Simulation summary

MnHfV2O6 [P1] by r²SCAN+U => bulk over shear modulus 2.52, longitudinal sound speed 6.68 km/s, transverse sound speed 3.40 km/s, mean sound speed 3.81 km/s, Debye temperature 509 K, minimum lattice thermal conductivity 1.5 W/(m K)
ordered In0.5Ga0.5F3 [P-31c] by r2SCAN meta-GGA => bulk over shear modulus 1.30, longitudinal sound speed 4.33 km/s, transverse sound speed 2.67 km/s, mean sound speed 2.94 km/s, Debye temperature 376 K, minimum lattice thermal conductivity 0.99 W/(m K)